Simulation summary

[r2SCAN ΔSCF on r2SCAN+rVV10 geometries] a-Si3N4 with 4.3 NH2/nm² and 4.3 NH/nm², surface N atom (bonded to 2 H and Si, and to In of the adsorbate; 0.9 Å below the adsorbate-free surface's top heavy atom) beside intact adsorbed InMe3, adsorption density 0.86 nm⁻² (remark: its lab check passed, but had no case like this; one small patch, and a learned potential made the glass; the surface is metastable, as it has a lower form; at best metastable, as a reacted form is lower): core-level N 1s binding energy (from the vacuum level of the adsorbate-free surface, calibrated to one measured line) = 402.85 eV, core-level N 1s binding-energy shift (relative to the substrate's own line) = 1.83 eV, initial-state part of the N 1s shift (relative to the substrate's own line) = 1.31 eV, final-state (screening) part of the N 1s shift (relative to the substrate's own line) = 0.52 eV
[r2SCAN ΔSCF on r2SCAN+rVV10 geometries] (101)-oriented α-cristobalite SiO2 with a single-silanol surface concentration of 4.9 × 10¹⁴ cm⁻², N atom (in C5H15N2Si; bonded to 2 C and Si; accepting an H bond from O) of the adsorbed product of the step O-H* + SiMe2(NMe2)2 → O-SiMe(NMe2)2* + CH4, adsorption density 0.61 nm⁻² (remark: its lab check passed, but had no case like this; the product may have lower forms): core-level N 1s binding energy (from the vacuum level of the adsorbate-free surface, calibrated to one measured line) = 404.44 eV
[RPBE ΔSCF on r2SCAN+rVV10 geometries] adsorbate-free Ru (0001) facet, N atom (bonded to 2 C and Hf) of intact adsorbed Hf(NEtMe)4, adsorption density 0.63 nm⁻² (remark: its lab check passed, but had no case like this; the hole is probably overscreened in this small cell; a charge-transfer final state, so the main line may lie higher): core-level N 1s binding energy (from the Fermi level, calibrated to one measured line) = 397.88 eV
[PBEsol ΔSCF on r2SCAN+rVV10 geometries] Si(100)-(2×1), with one F on each dimer atom, N atom (in C5H5N; bonded to 2 C, and to Si of the surface) of reacted pyridine (inserted into a surface Si-Si bond), coverage 0.85 per nm² (remark: other products may be lower): core-level N 1s binding energy (from the vacuum level of the adsorbate-free surface, calibrated to one measured line) = 404.82 eV
[HSE06 ΔSCF on r2SCAN+rVV10 geometries] hydroxylated monoclinic HfO2(-111) surface (2.3 terminal OH/nm², 2.3 bridging OH/nm²), N atom (in C9H17HfN2; bonded to 2 C and Hf, and to Hf of the surface; one of 2 alike) of the adsorbed product of the step O-H* + HfCp(NMe2)3 → O-Hf(C5H5)(NMe2)2* + HNMe2, adsorption density 0.76 nm⁻² (remark: its lab check passed, but had no case like this; the product may have lower forms): core-level N 1s binding energy (from the vacuum level of the adsorbate-free surface, calibrated to one measured line) = 403.16 eV